{"compound": "RhKRb2Cl6", "space_group": "P-3m1", "system": "Cl-site S (SCl), 1/18 substitution", "method": "r2SCAN", "ΔE_sub [eV]": 2.3}
{"compound": "wolframite-type MgMoO4", "space_group": "P2/c", "system": "Na substituting for Mo, 1 in 4", "method": "SCAN+rVV10", "remark": "doubtful: it includes the strain energy of another functional's geometry", "ΔE_sub [eV]": 11.5}
{"compound": "PbCa2Br6", "system": "Br-site Cl (ClBr) (next to 1 Ca and 2 Pb) in a sheet, 1/18 substitution", "method": "r2SCAN+rVV10", "remark": "doubtful: it includes the strain energy of another functional's geometry", "ΔE_sub [eV]": -0.3}
{"compound": "SnCu2Te3", "space_group": "Cm", "system": "Cu-site Au (AuCu), 1/10 substitution", "method": "r2SCAN+SOC", "remark": "doubtful: it includes the strain energy of another functional's geometry", "ΔE_sub [eV]": 0.3}
{"compound": "theta-tantalum mononitride", "system": "Ta-site Mo (MoTa), 1/18 substitution", "method": "r2SCAN+SOC", "remark": "doubtful: it includes the strain energy of another functional's geometry", "ΔE_sub [eV]": 1.7}
{"compound": "NbMo2Se4Te2", "system": "W substituting for Mo (next to 6 Se) in a sheet, 1 in 6", "method": "PBEsol", "remark": "doubtful: the cells may differ in a second way, such as a distortion that only some of them made, so their differences needn't come from the stated change", "ΔE_sub [eV]": 0.4}
{"compound": "AlAuTa2", "space_group": "Immm", "system": "Au-site Li (LiAu), 1/9 substitution", "method": "optPBE-vdW", "remark": "doubtful: it includes the strain energy of another functional's geometry", "ΔE_sub [eV]": 1.4}
{"compound": "ZrHfSe2Te2", "space_group": "P3m1", "system": "Zr-site Nb (NbZr) (site 1 of 2), 1/6 substitution", "method": "rVV10", "ΔE_sub [eV]": 1.9}
{"compound": "rhombohedral barium titanium oxide", "space_group": "R3m", "system": "Ba-site Rb (RbBa), 1/9 substitution", "method": "LDA", "remark": "doubtful: it includes the strain energy of another functional's geometry", "ΔE_sub [eV]": 4.9}
{"compound": "theta-aluminium oxide", "system": "Al-site Rh (RhAl) (6-fold site), 1/24 substitution", "method": "r2SCAN", "ΔE_sub [eV]": 6.4}
{"compound": "La2NiCuGe4", "space_group": "C2", "system": "Si substituting for Ge (site 2 of 4), 1 in 16", "method": "r2SCAN+rVV10+SOC", "remark": "doubtful: it includes the strain energy of another functional's geometry", "ΔE_sub [eV]": 0.1}
{"compound": "V5S8 (pentavanadium octasulfide)", "space_group": "C2/m", "system": "vanadium-site Hf (Hf_V) (site 1 of 3), 1/10 substitution", "method": "PBEsol", "ΔE_sub [eV]": -1.2}
{"compound": "CoV7", "space_group": "Im-3m", "system": "vanadium-site Ti (Ti_V) (next to 8 V), 1/28 substitution", "method": "r2SCAN+rVV10", "ΔE_sub [eV]": 0.6}
{"compound": "LaPd8Cu4", "space_group": "C2/m", "system": "Cd substituting for Pd (12-fold site), 1 in 16", "method": "PBEsol", "ΔE_sub [eV]": -0.4}
{"compound": "TiZnSiO5", "space_group": "Cc", "system": "Zn-site Cd (CdZn), 1/4 substitution", "method": "PBEsol", "ΔE_sub [eV]": 0.6}
{"compound": "Ba2Sr3InGa5", "space_group": "P-6m2", "system": "Zn substituting for Ga (3-fold site), 1 in 20", "method": "r2SCAN", "ΔE_sub [eV]": 0.5}